Computed values

formula  symmetry  case  functional  remark  result  experimental value
Ta2TiSi6  C222  -2% uniaxial strain along [010]  PBEsol  -  D(E) averaged from about 0.2 eV below to about 0.2 eV above E_F 0.229 states/eV per atom; strain energy per atom 6.907 meV atom⁻¹; σ (uniaxial, tension positive) -7.888 GPa  -
CrMoN2  P63/mmc  -  PBE  doubtful  D(E) averaged from about 0.2 eV below to about 0.2 eV above E_F 0.651 states/eV per atom  -
Ti3MoN2  Imm2  -  r²SCAN  -  D(E) averaged from about 0.2 eV below to about 0.2 eV above E_F 0.650 states/eV per atom  -
PbBi  P4/mmm  -2% biaxial strain in the (110) plane  PBEsol  -  D(E) averaged from about 0.2 eV below to about 0.2 eV above E_F 0.512 states/eV per atom; average band velocity magnitude at E_F 11.12 10⁵ m/s; mean biaxial stress (tension positive) -0.458 GPa  -
PbC3  P-4m2  -  SCAN  -  D(E) averaged from about 0.2 eV below to about 0.2 eV above E_F 0.313 states/eV per atom; average band velocity magnitude at E_F 7.440 10⁵ m/s  -
Bi2Te3-type In2Te3  -  +2.4% biaxial strain in the (0001) plane  r²SCAN+D3(BJ)  -  D(E) averaged from about 0.2 eV below to about 0.2 eV above E_F 0.236 states/eV per atom  -
alpha-Ti  P63/mmc  +0.5% uniaxial strain along [1-100]  WC  -  D(E) averaged from about 0.2 eV below to about 0.2 eV above E_F 1.101 states/eV per atom  -
MnCoPt3Ni3  P-4m2  -1.5% biaxial strain in the (001) plane  PBEsol  -  D(E) averaged from about 0.2 eV below to about 0.2 eV above E_F 1.331 states/eV per atom; spin polarisation of the electronic states near the Fermi level -47.28 %; maximum atom-resolved spin moment 3.004 Bohr magnetons  -
MgCu2SiO4  P-3m1  at 6 GPa  LDA  doubtful  D(E) averaged from about 0.2 eV below to about 0.2 eV above E_F 0.283 states/eV per atom  -
LaNi4Cu  P-6m2  -  SCAN  -  D(E) averaged from about 0.2 eV below to about 0.2 eV above E_F 0.719 states/eV per atom; spin polarisation of the electronic states near the Fermi level -53.34 %; maximum atom-resolved spin moment 0.301 Bohr magnetons  -
WTiO4  Cmmm  at 7.5 GPa  PBEsol  -  D(E) averaged from about 0.2 eV below to about 0.2 eV above E_F 0.563 states/eV per atom  -
Li2HfVO4  P4/mmm  -  LAK  -  D(E) averaged from about 0.2 eV below to about 0.2 eV above E_F 0.203 states/eV per atom; spin polarisation of the electronic states near the Fermi level 68.28 %; maximum atom-resolved spin moment 2.218 Bohr magnetons  -
Ir3Al4  C2/m  -  PBEsol  -  D(E) averaged from about 0.2 eV below to about 0.2 eV above E_F 0.436 states/eV per atom  -
rock-salt TiN  Fm-3m  +1% uniaxial strain along [001]  WC  -  D(E) averaged from about 0.2 eV below to about 0.2 eV above E_F 0.425 states/eV per atom; average band velocity magnitude at E_F 7.015 10⁵ m/s  -
Mo3C2  P63/mmc  on the lattice of Ti3C2  PBEsol  -  D(E) averaged from about 0.2 eV below to about 0.2 eV above E_F 0.596 states/eV per atom  -
PtNi3Ge2Si2  Pm  +4.5% biaxial strain in the (001) plane, other dimensions held  RPBE  -  D(E) averaged from about 0.2 eV below to about 0.2 eV above E_F 0.320 states/eV per atom  -
D019 YAl3  P63/mmc  -3.6% biaxial strain in the (0001) plane  RPBE  doubtful  D(E) averaged from about 0.2 eV below to about 0.2 eV above E_F 0.470 states/eV per atom; strain energy per atom 23.30 meV atom⁻¹  -
CaBi2Pb  P4/mmm  on the lattice of LaBi2Pb  PBEsol  -  D(E) averaged from about 0.2 eV below to about 0.2 eV above E_F 0.577 states/eV per atom; average band velocity magnitude at E_F 6.901 10⁵ m/s  -
La2GaAl2As  Imm2  -  PBE  -  D(E) averaged from about 0.2 eV below to about 0.2 eV above E_F 0.244 states/eV per atom  -
Ti3Hf2C2N3  I4/mmm  +2.4% biaxial strain in the (001) plane, other dimensions held  LDA  -  D(E) averaged from about 0.2 eV below to about 0.2 eV above E_F 0.360 states/eV per atom; strain energy per atom 24.55 meV atom⁻¹; mean biaxial stress (tension positive) 14.71 GPa  -
TaVC2  P63mc  at 5 GPa  r²SCAN  -  D(E) averaged from about 0.2 eV below to about 0.2 eV above E_F 0.552 states/eV per atom  -
CeRhIn5  P4/mmm  -3.6% biaxial strain in the (001) plane, other dimensions held  PBEsol  -  D(E) averaged from about 0.2 eV below to about 0.2 eV above E_F 0.930 states/eV per atom; spin polarisation of the electronic states near the Fermi level 36.90 %; maximum atom-resolved spin moment 0.521 Bohr magnetons  unstrained CeRhIn5 (P4/mmm): ordered moment 0.8 μB (for Ce, approximate value)
PbGe  I-4m2  -  r²SCAN  -  D(E) averaged from about 0.2 eV below to about 0.2 eV above E_F 0.475 states/eV per atom; average band velocity magnitude at E_F 12.01 10⁵ m/s  -
PdNi3Ge2Si2  Pm  -  PBEsol  doubtful  D(E) averaged from about 0.2 eV below to about 0.2 eV above E_F 0.302 states/eV per atom  -
PtTi2  Fm-3m  -  WC  -  D(E) averaged from about 0.2 eV below to about 0.2 eV above E_F 1.016 states/eV per atom  -
WNbMo2  C2/m  -  PBEsol  -  D(E) averaged from about 0.2 eV below to about 0.2 eV above E_F 0.451 states/eV per atom; average band velocity magnitude at E_F 7.462 10⁵ m/s; free-carrier plasma energy averaged over all directions 7.468 eV; ρ × λ (directional average) 8.017 10⁻¹⁶ Ω m²  -
CuIn  Pm-3m  on the lattice of AgIn  SCAN  -  D(E) averaged from about 0.2 eV below to about 0.2 eV above E_F 0.401 states/eV per atom; average band velocity magnitude at E_F 12.33 10⁵ m/s  -
Cu2ZnSnSTe3  P1  -3.6% uniaxial strain along [001], other dimensions held  PBEsol  doubtful  D(E) averaged from about 0.2 eV below to about 0.2 eV above E_F 0.035 states/eV per atom  -
Cu2ClBr  Amm2  -  PBE  doubtful  D(E) averaged from about 0.2 eV below to about 0.2 eV above E_F 0.046 states/eV per atom  -
Pd2Pt3  R-3m  -  PBEsol  -  D(E) averaged from about 0.2 eV below to about 0.2 eV above E_F 1.914 states/eV per atom  -
L10 TiAl  -  -  PBE  -  D(E) averaged from about 0.2 eV below to about 0.2 eV above E_F 0.919 states/eV per atom; average band velocity magnitude at E_F 3.650 10⁵ m/s; shear modulus (VRH average) 69.85 GPa; Young's modulus (Voigt–Reuss–Hill average) 173.9 GPa; elastic stiffness constant C11 197.5 GPa; elastic stiffness constant C12 60.33 GPa  TiAl (L1_0 (gamma), P4/mmm): Young's modulus 176.9 GPa (polycrystal, 298 K, single-phase, composition off-stoichiometric, as extruded, tensile test); TiAl (γ, P4/mmm): shear modulus 75.7 GPa (298 K)
Ba2CaOsO6  Fm-3m  at 6 GPa  PBE  -  D(E) averaged from about 0.2 eV below to about 0.2 eV above E_F 0.476 states/eV per atom; spin polarisation of the electronic states near the Fermi level 78.68 %; maximum atom-resolved spin moment 1.237 Bohr magnetons  -